DFT results

Calculations on Mg2Ni3In (R-3m) with DFT-r2SCAN yield a density of electronic states g(E) within roughly 0.2 eV on either side of the Fermi level of 0.610 states/eV per atom, an orientationally averaged unscreened plasma frequency of 3.642 eV, an intraband plasma energy for polarisation parallel to the basal plane of 3.155 eV, an intraband plasma frequency ωp (E ∥ c) of 4.459 eV, a bulk resistivity × MFP, directional mean of 15.36 10⁻¹⁶ Ω m² and a ρλ perpendicular to the c-axis of 19.95 10⁻¹⁶ Ω m².
Calculations on CdHf5 (P4/mmm, No. 123) with DFT-HSE06 yield a density of electronic states g(E) within roughly 0.2 eV on either side of the Fermi level of 0.801 states/eV per atom, a VRH shear modulus G of 62.17 GPa, an E_VRH of 155.0 GPa, an elastic stiffness coefficient c11 of 197.8 GPa, an elastic stiffness coefficient c12 of 29.81 GPa and an elastic stiffness coefficient c13 of 80.44 GPa.